First-principles data

Compound; Space group; System; Theory; Remark; Result
Fe3Co2Ni; P2/m; -; PBEsol; -; theoretical energy band gap 0.00 eV
AgCuAl2; P2/m; -1.2% biaxial strain in the (001) plane; PBE; -; "total DOS at the Fermi energy 0.327 states/eV per atom; mean carrier speed at the Fermi energy 9.109 10⁵ m/s; strain energy per atom 1.741 meV per atom; average in-plane stress (σxx + σyy)/2 (tensile > 0) -1.422 GPa"
ZrMoS4; P2/m; at 8 GPa; GFN1-xTB (tight binding); doubtful: it relaxed to a cell whose proportions differ from the given one's by over 8%; density of electronic states g(E) within roughly 0.2 eV on either side of the Fermi level 0.910 states/eV per atom
TaCuAl2; I-4m2; -; PBEsol; -; "total DOS at the Fermi energy 0.729 states/eV per atom; mean carrier speed at the Fermi energy 3.569 10⁵ m/s"
Cd3SeTe2; I-4m2; -3.6% uniaxial strain along [100]; PBE; doubtful: the gap is so narrow that the bands may be inverted; directional harmonic mean hole mass ⟨1/mh*⟩⁻¹ 0.097 m_0
CuNi3O4; Fmmm; -; rev-vdW-DF2; -; mean atomic volume 9.2 Å3/atom
LiAg3I4; C2/m; -; mBJ; doubtful; directional harmonic mean hole mass ⟨1/mh*⟩⁻¹ 0.684 m_0
hexagonal InGaO3; -; -; PET-MAD-S 1.6 (machine-learned potential); without LO-TO splitting; highest optical phonon frequency at Γ 673 cm-1